Calculated properties

Nb2Fe3Zn (No. 194)
functional: r2SCAN+rVV10
mass density: 8.51 g cm⁻³
ΔE vs. competing phases: 18 meV atom⁻¹
cohesive energy per atom: 5.06 eV atom⁻¹
DOS at the Fermi level: 0.81 per eV per atom

CaBi2O4 (No. 12)
functional: r2SCAN+rVV10
mass density: 7.33 g cm⁻³
ΔE vs. competing phases: 24 meV atom⁻¹
cohesive energy per atom: 4.57 eV atom⁻¹

ScGaO2 (No. 14)
functional: r2SCAN
mass density: 4.68 g cm⁻³
ΔE vs. competing phases: 85 meV atom⁻¹
cohesive energy per atom: 5.91 eV atom⁻¹
DOS at the Fermi level: 0.05 per eV per atom

tetragonal Lu2Ge2O7
functional: r2SCAN
mass density: 7.22 g cm⁻³
ΔE vs. competing phases: 25 meV atom⁻¹
cohesive energy per atom: 6.07 eV atom⁻¹

Al2S3 (No. 167)
functional: PBEsol
mass density: 2.92 g cm⁻³
ΔE vs. competing phases: 10 meV atom⁻¹
experiment: density = 2.36 g/cm³ (γ)

YCoGe (No. 129)
functional: r2SCAN
mass density: 6.56 g cm⁻³
cohesive energy per atom: 4.89 eV atom⁻¹
DOS at the Fermi level: 0.323 per eV per atom

TiNb3Te6 (P6322)
functional: r2SCAN
mass density: 7.08 g cm⁻³
ΔE vs. competing phases: 10 meV atom⁻¹
cohesive energy per atom: 4.39 eV atom⁻¹
DOS at the Fermi level: 0.46 per eV per atom

PrCd3 (No. 225)
functional: PBEsol
mass density: 8.52 g cm⁻³
ΔE vs. competing phases: -5 meV atom⁻¹
DOS at the Fermi level: 0.34 per eV per atom

Mg3SiPN5 (No. 33)
functional: r2SCAN+rVV10
mass density: 3.14 g cm⁻³
ΔE vs. competing phases: 6 meV atom⁻¹
cohesive energy per atom: 5.05 eV atom⁻¹

Cu2Mo2O5 (No. 2)
functional: r2SCAN
mass density: 6.13 g cm⁻³
ΔE vs. competing phases: 114 meV atom⁻¹
cohesive energy per atom: 5.22 eV atom⁻¹
DOS at the Fermi level: 0.29 per eV per atom

NaBaSb (No. 189)
functional: r2SCAN+rVV10
mass density: 4.47 g cm⁻³
ΔE vs. competing phases: -80 meV atom⁻¹
cohesive energy per atom: 3.12 eV atom⁻¹

Cu4ZnO3 (No. 5)
functional: r2SCAN
mass density: 6.80 g cm⁻³
ΔE vs. competing phases: 54 meV atom⁻¹
cohesive energy per atom: 3.94 eV atom⁻¹
DOS at the Fermi level: 0.11 per eV per atom

BaIrTe3 (No. 194)
functional: r2SCAN
mass density: 7.31 g cm⁻³
ΔE vs. competing phases: 294 meV atom⁻¹
cohesive energy per atom: 3.96 eV atom⁻¹
DOS at the Fermi level: 0.90 per eV per atom

Hg4Po3Te (P-43m)
functional: r2SCAN+rVV10
mass density: 8.69 g cm⁻³
ΔE vs. competing phases: 21 meV atom⁻¹
cohesive energy per atom: 1.66 eV atom⁻¹
DOS at the Fermi level: 0.01 per eV per atom

CoSc2VN4 (No. 2)
functional: r2SCAN
mass density: 5.26 g cm⁻³
ΔE vs. competing phases: 102 meV atom⁻¹
cohesive energy per atom: 5.90 eV atom⁻¹
DOS at the Fermi level: 0.11 per eV per atom

Mn3CuPo4 (No. 49)
functional: r2SCAN
mass density: 7.22 g cm⁻³
ΔE vs. competing phases: 55 meV atom⁻¹
cohesive energy per atom: 3.01 eV atom⁻¹
DOS at the Fermi level: 0.34 per eV per atom

PdSnGe (No. 31)
functional: r2SCAN
mass density: 8.17 g cm⁻³
ΔE vs. competing phases: 122 meV atom⁻¹
cohesive energy per atom: 3.96 eV atom⁻¹
DOS at the Fermi level: 0.38 per eV per atom

ZrFeRu2B4 (No. 187)
functional: r2SCAN
mass density: 7.57 g cm⁻³
ΔE vs. competing phases: 272 meV atom⁻¹
cohesive energy per atom: 6.28 eV atom⁻¹
DOS at the Fermi level: 0.51 per eV per atom

GeRuO3 (C2/c)
functional: r2SCAN
mass density: 6.50 g cm⁻³
ΔE vs. competing phases: 344 meV atom⁻¹
cohesive energy per atom: 4.84 eV atom⁻¹
DOS at the Fermi level: 0.06 per eV per atom

MnFe3In3GaO12 (No. 194)
functional: r2SCAN+U
mass density: 6.02 g cm⁻³
ΔE vs. competing phases: 38 meV atom⁻¹

Sc2Te3 (No. 167), spin-unpolarized
functional: r2SCAN+rVV10
mass density: 5.22 g cm⁻³
cohesive energy per atom: 4.59 eV atom⁻¹
experiment: Sc2Te3 (Sc2Te3 type, rhombohedral, R-3m): density = 5.26 g/cm³ (298 K); Sc2Te3 (phase not stated): cohesive energy = 4.38 eV per atom (heats of formation)

TiTaBO6 (No. 113)
functional: r2SCAN
mass density: 6.82 g cm⁻³
ΔE vs. competing phases: 261 meV atom⁻¹
cohesive energy per atom: 6.76 eV atom⁻¹

Nb2SeO6 (C2), no spin
functional: r2SCAN+rVV10
mass density: 4.93 g cm⁻³
cohesive energy per atom: 6.02 eV atom⁻¹

FeOF (No. 62)
functional: r2SCAN+U
mass density: 4.18 g cm⁻³
ΔE vs. competing phases: 19 meV atom⁻¹
experiment: FeOF (rutile, P42/mnm): density = 4.58 g/cm³ (X-ray density, X-ray cell)

Cu2Cd2O5 (No. 13)
functional: r2SCAN
mass density: 6.53 g cm⁻³
ΔE vs. competing phases: 1 meV atom⁻¹
cohesive energy per atom: 3.64 eV atom⁻¹

V3W5Cu2 (P-3)
functional: r2SCAN
mass density: 13.89 g cm⁻³
ΔE vs. competing phases: 37 meV atom⁻¹
cohesive energy per atom: 6.20 eV atom⁻¹
DOS at the Fermi level: 0.50 per eV per atom

NaFeMoO5 (P3m1)
functional: r2SCAN+U
mass density: 3.86 g cm⁻³
ΔE vs. competing phases: 70 meV atom⁻¹

YCuAlP (P4/nmm)
functional: r2SCAN+rVV10
mass density: 4.86 g cm⁻³
ΔE vs. competing phases: 50 meV atom⁻¹
cohesive energy per atom: 4.95 eV atom⁻¹
DOS at the Fermi level: 0.18 per eV per atom

Bi2IrO5 (No. 1)
functional: r2SCAN+rVV10
mass density: 10.37 g cm⁻³
ΔE vs. competing phases: 73 meV atom⁻¹
cohesive energy per atom: 4.52 eV atom⁻¹
DOS at the Fermi level: 0.19 per eV per atom

Mg2Sc2Se5 (No. 164)
functional: r2SCAN+rVV10
mass density: 4.27 g cm⁻³
ΔE vs. competing phases: 152 meV atom⁻¹
cohesive energy per atom: 4.44 eV atom⁻¹

rock-salt ThN (No. 225)
functional: LDA
mass density: 12.33 g cm⁻³
ΔE vs. competing phases: -130 meV atom⁻¹
DOS at the Fermi level: 0.51 per eV per atom
experiment: density = 11.9 g/cm³

Mg2Ta8V3Be36C30 (P4/mmm)
functional: PBEsol
mass density: 6.14 g cm⁻³
ΔE vs. competing phases: 44 meV atom⁻¹
DOS at the Fermi level: 0.12 per eV per atom